Computed values

## tetragonal P42/nmc Hf0.5Zr0.5O2 with Y and Mo substituting 12.5% and 6.25% of the cations, respectively, fully relaxed Hf13Zr13Y4Mo2O64 supercell, one special quasi-random structure
PBEsol results
remark: not checked against measurements; the tetragonal cell is distorted, and is tetragonal only on average
ε_∞ (mean): 5.41

## hydroxylated (-111) surface of monoclinic HfO2 with 2.3 terminal OH/nm² and 2.3 bridging OH/nm², band of the O-H stretch of OH bonded to Hf (one mode per cell) at the reacting site before the step O-H* + AlEt3 → O-AlEt2* + C2H6, cell covering 1.3 square nanometres
rev-vdW-DF2 results
remark: not checked against measurements
out-of-plane IR intensity per cell: 12 km/mol

## non-crystalline Ga2O3, O atom (bonded to 4 Ga at 1.91 to 2.25 Å), sample 5, generated by quenching, no defect introduced
HSE06 on r2SCAN geometries results
remark: such values missed their lab check; a learned potential made the glass; the sign means little, as η is near 1
C_Q(¹⁷O): 2.33 MHz

## single Mn adatom at an A step (with a square microfacet) of Os(0001)
r2SCAN+rVV10 results
energy change on moving from the terrace to the foot of the step: -1.100 eV

## amorphous Ga-Zn oxide (Ga:Zn = 1:1), Ga atom (bonded to 4 O; 2.22 Å from the defect) at an O vacancy (charge +2; the missing O was bonded to 2 Ga and 1 Zn; nearest metals Zn at 2.0 Å, Ga at 2.2 Å, Ga at 2.9 Å, Zn at 3.3 Å and Ga at 3.5 Å)
r2SCAN results
remark: such values missed their lab check; a learned potential made the glass
⁷¹Ga quadrupolar coupling constant C_Q: 26.1 MHz
asymmetry parameter of the nuclear quadrupole interaction: 0.43

## reaction Ru(CH3)(Cp)* → Ru(Cp)* + CH3* on Ru(0001)
harmonic transition-state theory on rev-vdW-DF2 results
remark: this method missed its lab check on barriers; an adsorbate's ring lies on the surface, and has nearly left its metal; the barrier may be far too high, as the top wasn't joined to the reactant; no saddle, as the path falls straight to the products
log₁₀ of the forward rate constant k_f (s⁻¹) at 200 °C: 8.1
log₁₀ of the forward rate constant k_f (s⁻¹) at 300 °C: 8.8
log₁₀ of the forward rate constant k_f (s⁻¹) at 400 °C: 9.2

## monoclinic ZrO2 (P21/c), Rh on Zr's site, charge -2, spin 1/2, about C1 symmetry, nucleus: O with 3 Zr at 2.08 to 2.16 Å, 2.56 Å from the atom with the most spin
HSE06 results
remark: this charge is never the stable one
p-projected spin magnetization within the atom's PAW sphere: 0.020 electrons

## cubic Y2O3 (Ia-3), Sb on Y's site, on the Y site with 6 O neighbours at a mean 2.28 Å, net spin 0 μB at charge 0 and 1 μB at charge -1, in a metastable form at charge -1
r2SCAN results
remark: one charge is never the lowest (negative U); the host also self-traps holes; such energies were too low in their lab check
vertical emission energy for radiative hole capture at charge state -1: 2.36 eV

## In-Ga-Zn oxide (amorphous, 1:3:6 metal atomic ratio), O atom (bonded to 2 Ga and 1 Zn at 1.84 to 1.93 Å), sample 7, generated by quenching, no defect introduced
r2SCAN results
remark: such values missed their lab check; a learned potential made the glass
C_Q(¹⁷O): 5.97 MHz
asymmetry parameter of the nuclear quadrupole interaction: 0.48

## one chlorine atom introduced into the amorphous W4N structure, for 50% equilibrium filling of the most stable site under ideal Cl2 gas, averaged over the simulated samples
PBEsol on rescaled r2SCAN geometries results
remark: not checked against measurements; a most stable site has a host atom moved to another place, and a lower one may have been missed; a learned potential made the glass
log10 of the gas pressure in bar at 25 °C: 26.2
log10 of the gas pressure in bar at 100 °C: 22.9
log10 of the gas pressure in bar at 400 °C: 16.9

## trigonal Ta2C (P-3m1), Ga substituting for C
RPBE on r2SCAN geometries results
remark: not checked against measurements
Ga impurity formation energy, referenced to bulk Ga and diamond: 5.66 eV

## rutile GeO2 (P42/mnm) with W on 4.17% of the Ge sites (1.5×10²¹ cm⁻³), periodic array of neutral dopants, at the undoped r2SCAN lattice, site symmetry mmm, no spin-orbit coupling
LAK on r2SCAN geometries results
remark: not checked against measurements; another form is close in energy, and other methods may prefer it
average energy of the spin-minority W d-derived level within the conduction band, referenced to the valence-band maximum: 4.91 eV
bottom of the minority-spin W d level in the conduction band above the valence band edge: 4.36 eV
upper edge of the minority-spin tungsten d level in the conduction band above the valence-band maximum: 5.55 eV
occupancy of the minority-spin W d level in the conduction band: 0.0 %
share on W of the minority-spin W d level in the conduction band: 65 %

## surface reaction C2H5(ads) + O(ads) → C2H4(ads) + OH(ads) on Rh(100)
rev-vdW-DF2 results
remark: not checked against measurements
reaction energy E_rxn, non-interacting separate adsorbates: -0.46 eV

## a single Mo adatom at a close-packed step of Al(100)
RPBE results
remark: the same calculation in r2SCAN+rVV10 missed its lab check on barriers; a lower site may have been missed; the adatom is metastable, as it's lower once it enters or rearranges the surface; it may sink or react before it hops; functionals disagree on its spin
migration barrier along the step bottom, by hopping: 0.339 eV
barrier for adatom descent by rolling over the step edge, from the upper-edge site: 1.716 eV
downhill exchange barrier at the step, from the upper edge: 0.022 eV

## amorphous In-Zn oxide (In:Zn = 2:1), O atom (bonded to 4 In at 2.08 to 2.25 Å), defect-free, quenched sample 8
HSE06 on r2SCAN geometries results
remark: such values missed their lab check; a learned potential made the glass
C_Q(¹⁷O): -1.76 MHz

## pristine anatase TiO2(001), etch step *TiBr3 + HBr(g) → *TiBr3-Br + H (on 1 O), where Br is shared with Ti (HBr splitting its H-Br bond; once the site has reacted with 3 HBr), simulation cell with a 1.28 nm² cross-section parallel to the surface
r2SCAN+rVV10 results
remark: the surface is metastable, as it has a lower form
ZPE correction to E_ads before reaction: 0.04 eV

## In-Ga-Zn oxide (amorphous, 3:2:1 metal atomic ratio), O atom (bonded to 2 In and 1 Ga; 3.14 Å from the defect) at an O vacancy holding one H (charge +1; as H on metal; the missing O was bonded to 1 In, 2 Ga and 1 Zn; nearest metals Ga at 1.8 Å, In at 2.0 Å, Ga at 2.6 Å, Zn at 3.1 Å and Ga at 3.2 Å)
r2SCAN results
remark: not checked against measurements; a learned potential made the glass; without the cell's charged background, about 0.2 eV higher per unit of positive charge; with the core hole its sign may differ
O 1s BE shift (initial state only) vs. mean O BE of the defect-free film: -0.09 eV
initial-state O 1s core-level binding energy shift relative to the same atom in the defect-free structure: 0.03 eV

## bilayer of BiTeI (Te-Bi-I from the bottom) in AbC AbC stacking, stacking sequence read from the bottom up, capital letters denote anions
r2SCAN+rVV10 results
remark: not checked against measurements
electrostatic potential offset between vacuum plateaus (top minus bottom): -818.7 mV
electron transfer from the bottom layer to the top layer: 1.56 ×10¹² cm⁻²

## intermediate 1 in the scission of the Si-O bond of SiO2 (cluster model Si(OH)3-OSi(OH)3) by HF in an aqueous medium, 1 further explicit water, etchant at 1 mol/L, associative path; at this point: adduct
B3LYP-D4/C-PCM results
r(Si–O_leaving): 1.737 Å
new Si–F bond length: 1.719 Å
angle θ between the newly formed bond and the bond to the leaving group (LG): 176 deg

## dimerized Ge(100)-(2×1) with one terminal Ge-Br bond per dimer atom, etch step (*Ge)2(*GeBr)GeBr + NH3(g) → (*Ge)2(*GeBr)Ge(NH2) + HBr(g) (NH3 replacing Br), computational cell spanning 1.28 nm² in the surface plane
RPBE//r2SCAN+rVV10 results
remark: r2SCAN+rVV10 missed its lab check on barriers; a higher saddle may lie on the way; no saddle was found
energy barrier from the adsorbed reactants to the transition state: 0.03 eV
maximum energy increase from any state to any later state along the reaction path, counting desorption: 0.75 eV

## the transition state of the gas-phase abstraction Ru(CH2CHCHCH2)(PhEt) + O → Ru(cyclo[C(CHCH3)CHCHCHCHCH])(CH2CHCHCH2) + OH, triplet path; PhEt: ethylbenzene
ωB97X-V results
breaking C–H bond length: 1.33 Å
Mayer bond order of the breaking C–H bond: 0.50
length of the developing oxygen–hydrogen bond: 1.18 Å
Mayer bond order of the forming O-H bond: 0.50

## In-Ga-Zn oxide (amorphous, 2:1:2 metal atomic ratio), O atom (bonded to 3 In and 1 Zn at 2.03 to 2.40 Å), sample 7, generated by quenching, no defect introduced
r2SCAN results
remark: such values missed their lab check; a learned potential made the glass
C_Q(¹⁷O): 4.80 MHz
asymmetry parameter of the nuclear quadrupole interaction: 0.58

## rutile TiO2 with 1 Ga for Ti and 1 interstitial Li in 16 formula units, lowest arrangement found, stress-free, space group Cm, the ideal rutile cell's axes a ≤ b, single domain at 0 K and fixed strain
PBEsol results
remark: the same calculation in r2SCAN+rVV10 missed its lab check; the rutile cell can't hold a distortion that may lower it; undoped rutile TiO2 comes out much too soft
mean zero-frequency dielectric permittivity ε(0): 123
ε_s along a: 96.3
static ε_r along b: 102
c-axis static dielectric constant: 170

## gaseous BMeBr, name: bromo(methyl)boron
binary-encounter-Bethe (BEB) theory on G0W0 levels//ωB97X-D3(BJ) results
remark: not checked against measurements
total electron-impact ionization cross section at 70 eV: 9.50 Å²
total electron-impact ionization cross section at 100 eV: 8.96 Å²
total electron-impact ionization cross section at 200 eV: 6.78 Å²
total electron-impact ionization cross section at 500 eV: 3.84 Å²
total electron-impact ionization cross section at 1000 eV: 2.29 Å²